compound & system & theory & remark & result \\
\hline
initially clean Al(100) after adsorption of 12.6 Cl atoms per nm² & reaction 1/2 Cl2(g) → Cl(surface), lateral cell area of 1.27 nm² & r2SCAN+rVV10 & this method missed its lab check; a rebuilt layer, which a real surface needn't reach & avg. reaction energy, zero to current coverage -2.40 eV; average reaction energy from 9.4 per nm² to this coverage -2.41 eV \\
initially clean Cu(110) after adsorption of 22.3 F atoms per nm² & reaction F(g) → F(surface), lateral cell area of 0.72 nm² & r2SCAN+rVV10 & this method missed its lab check; a rebuilt layer, which a real surface needn't reach & avg. reaction energy, zero to current coverage -3.83 eV \\
amorphous HfO2 with 6.7 OH per nm², after replacing 3.3 OH per nm² by Br & reaction OH(surface) + HBr(g) → Br(surface) + H2O(g), 1.20 nm² cell & r2SCAN+rVV10 & not checked against measurements; a rebuilt layer, which a real surface needn't reach; one patch of a glass that a learned potential made & avg. reaction energy, zero to current coverage -0.47 eV; average reaction energy from 1.7 per nm² to this coverage -0.33 eV \\